formula  system  theory  remark  defect effective U parameter centered on charge state 0 [eV]
interstitial H near the SiO₂/4H-SiC interfaces on both polar faces (model 3)  Si-face 4H-SiC(0001)/SiO₂ interface 1, 4.9 Å on the 4H-SiC side, 1 C + 1 Si coordination for charge +1, 3 Si coordination for charge -1  TASK  one site in one model; the same calculation in HSE06 missed its lab check  -1.54